Calculated properties

DFT-PBEsol predicts that Sn4MgSe2Te3 (No. 160) has a wavenumber of the lowest-lying optical phonon at the Brillouin zone centre (negative if imaginary) of 38.45 cm^-1.